Simulation summary

formula, symmetry, case, method, result, measured
CuAl3As2Te2, P-4m2, -, r2SCAN+rVV10, incompressibility 68 GPa, -
Sr4ZrO6, R-3c, "temperature: 300, mass of: Zr, mass: 43.0", "Boltzmann equation in the hybrid HSE06, with Zr's mass set to 43", "κ_C/(κ_P + κ_C) at T = 300 K (phonon BTE, HSE06, mass substitution on one element) 21.08 %; HSE06-BTE ratio of four-phonon to total scattering for heat-conducting modes at T = 300 K, with the mass of one atomic species altered 12.5 %; phonon mean free path at 50% cumulative lattice thermal conductivity at 300 K (BTE, HSE06, one element's mass changed) 7.0 nm; a-axis lattice thermal conductivity at 300 K (BTE, HSE06, atomic mass of one element modified) 2.08 W/m·K; HSE06 phonon thermal conductivity in the b direction at 300 K from Boltzmann transport theory with one element's mass artificially altered 2.08 W/m·K; κ_ph parallel to c at 300 K from the Peierls–Boltzmann equation at the HSE06 level, with one element assigned a different mass 3.66 W/m·K", -
GdVO4, I41/amd, -, r²SCAN, "r2SCAN BTE mean free path Λ_50 at 50% thermal conductivity accumulation at 300 K 38.3 nm; τ_4ph⁻¹/τ_tot⁻¹ for heat-carrying modes (r2SCAN-BTE, T = 300 K) 6.0 %; relative increase in r²SCAN κ_lat at T = 300 K on removing phonon-isotope scattering 0.43 %", -
CaCuGa4, "Cmcm, No. 63", -, r²SCAN, shear modulus 40 GPa; modulus of elasticity 100 GPa, -
SrCu3As2, "C2/m, No. 12", -, r²SCAN, shear modulus 35 GPa; modulus of elasticity 89 GPa, -
FeB-type YCu, -, -, r2SCAN+rVV10, net spin moment 0.00 Bohr magnetons per atom, -
cubic perovskite BaTiO3, -, -, r²SCAN, computed smallest direct gap 2.28 eV, "band gap 3.41 eV (thermal gap from high-temperature equilibrium conductivity (above 600 C), conductivity minimum vs PO2)"
TiRhZn, "P-3m1, No. 164", -, r²SCAN, incompressibility 172 GPa, -